compound  symmetry  system  theory  remark  result
rhombohedral Ca-Zn compound CaZn  R-3m  (11-20) surface plane, 10.9 Å thick  DFT-LDA  -  DOS within ~0.2 eV of E_F 0.965 states/eV per atom
rhombohedral Al2As2Ga4N3P  R3  -  r2SCAN meta-GGA  -  crystallographic density D_x 4.812 g/cm³; average nearest-neighbour interatomic distance 2.082 Å; unit cell dimension a 6.117 Å; lattice parameter c 17.75 Å; P–neighbour distance averaged over the 4 closest atoms 2.287 Å; As–neighbour distance averaged over the 4 closest atoms 2.348 Å
monoclinic cesium potassium sodium arsenide CsKNa10As4  C2/m  -  GGA-PBEsol  -  ΔE_f -0.4 eV atom⁻¹
Au-Zn-Al compound Au2Zn2Al  -  thin film exposing the (010) face, ca. 14 Å thick, in the ordered crystal's own setting  WC  -  WF 4.3 eV
monoclinic CdH2O2  Cm  point defect Ag_Cd, 1 of 6 replaced  evGW0@r2SCAN  -  theoretical gap between the highest occupied and lowest unoccupied levels 2.894 eV
triclinic As2In6PSb3  P1  point defect Pb_In (site 5 of 6), 1 of 12 replaced  r2SCAN meta-GGA  doubtful  energy of substitution 1.1 eV
triclinic magnesium titanium trioxide  P-1  (100) surface plane, 5.0 Å thick  r2SCAN+rVV10  -  ionization potential 6.1 eV
tetragonal copper(II) aluminate  I41/amd  point defect Se_Cu, 1 of 4 replaced  GGA-PBEsol  -  DOS within ~0.4 eV of E_F 0.401 states/eV per atom; spin polarization near the Fermi level -45.80 %; net spin magnetic moment per cell 1 μ_B; largest atomic spin magnetic moment 0.310 μ_B
rhombohedral As2SSe2  R-3m  ultrathin sheet, N = 3 layers  DFT-LDA  -  E_vac − E_CBM 4.9 eV
monoclinic CaGe2MnO7  C2  point defect Ar_i⁰, 33 atoms per supercell  r2SCAN+rVV10  -  net spin magnetic moment per cell 9 μ_B; largest atomic spin magnetic moment 2.638 μ_B
tetragonal Mg-Sc-Ru compound Mg3Sc4Ru  P4/mmm  -  r2SCAN meta-GGA  -  average volume per atom 22 Å³/atom
trigonal HfSe2SnTe2  P3m1  point defect Cl_Te (next to 3 Sn), 1 of 8 replaced  r2SCAN+D3(BJ)  -  unit cell dimension a 3.900 Å; lattice parameter c 13.02 Å; mean dopant–neighbour distance over the 3 closest atoms 2.816 Å; change in average atomic volume -0.684 %